{"formula": "tetragonal Sc2Co5SnSi2", "sg": "P4/mbm", "xc": "r2SCAN", "ρ × λ (worst axis) [×10⁻¹⁶ Ω m²]": 44.4, "spin polarization of the current [%]": 55}
{"formula": "Mn5Pd6Au", "sg": "Immm", "xc": "r2SCAN", "ρ × λ (worst axis) [×10⁻¹⁶ Ω m²]": 35.2}
{"formula": "monoclinic SrPd3P2", "sg": "C2/m", "xc": "r2SCAN", "ρ × λ (worst axis) [×10⁻¹⁶ Ω m²]": 26.6}
{"formula": "Pd5ZnAl2", "sg": "I4/mmm", "xc": "r2SCAN", "ρ × λ (worst axis) [×10⁻¹⁶ Ω m²]": 12.6}
{"formula": "Mn3FeNi12", "sg": "P4/mmm", "xc": "r2SCAN", "ρ × λ (worst axis) [×10⁻¹⁶ Ω m²]": 12.9, "spin polarization of the current [%]": 59}
{"formula": "TiPd4Zn3", "sg": "I4/mmm", "xc": "r2SCAN", "ρ × λ (worst axis) [×10⁻¹⁶ Ω m²]": 45.7}
{"formula": "tetragonal Ti5WZn4", "sg": "P4/mmm", "xc": "r2SCAN", "ρ × λ (worst axis) [×10⁻¹⁶ Ω m²]": 49.1}
{"formula": "monoclinic NbMoSi4", "sg": "P2", "xc": "r2SCAN", "ρ × λ (worst axis) [×10⁻¹⁶ Ω m²]": 48.4}